Simulation summary

| Formula | Space group | Theory | Result | lab value |
|---|---|---|---|---|
| Hf2Mg | No. 139 | DFT-r2SCAN | R at λ = 450 nm 53 %; R at λ = 550 nm 57 %; R at λ = 633 nm 56 %; R at λ = 650 nm 56 % | - |
| AuScY2O | No. 123 | DFT-r2SCAN | partial DOS of Y 4d states at EF per eV and Y atom 1.04; partial DOS of Sc 3d states at EF per eV and Sc atom 1.28; partial DOS of Au 5d states at EF per eV and Au atom 0.13; partial DOS of O 2p states at EF per eV and O atom 0.018 | - |
| PtNi3 | No. 59 | DFT-r2SCAN | μ0M 0.68 T; spin polarization at the Fermi level -77 % | Ni0.75Pt0.25 (alloy): saturation moment per atom = 0.44 μB |
| K2Na2Gd4Nb2O13 | C2/c | DFT-r2SCAN | Bader volume averaged over K sites 19.1 Å3; Bader volume averaged over Na sites 8.0 Å3; Bader volume averaged over Gd sites 14.8 Å3; Bader volume averaged over Nb sites 10.2 Å3; Bader volume averaged over O sites 15.7 Å3 | - |